| Crystal | Space group | Case | Functional | Remark | Result |
|---|---|---|---|---|---|
| tetragonal ScHf4In5 | #123 | neutral antisite Hf on the Sc sublattice, supercell size: 40 atoms, reference: pure elements | MS-B86bl | doubtful: it includes the strain energy of another functional's geometry | energy of formation 0.62 eV |
| trigonal RuCu3Al6 | #156 | substitutional In on the Al site (site 1 of 6), on 1 of 18 sublattice sites | DFT-LDA | doubtful: it includes the strain energy of another functional's geometry | ΔE_sub 0.67 eV |
| CoSnF6 | R-3 | Fe substituting for Co, 1 in 4 | mTASK | - | M_tot per cell 13 Bohr magnetons; max. atomic spin moment ms 3.837 Bohr magnetons |
| galena (PbS) | - | substitutional Bi on the Pb site, on 1 of 16 sublattice sites | r2SCAN meta-GGA | - | optical reflectivity at a wavelength of 589 nm 43.25 %; refractive index at 589 nm 4.671; absorption index k at 589 nm 0.874; refractive index at 193 nm 0.870; absorption index k at 193 nm 1.588 |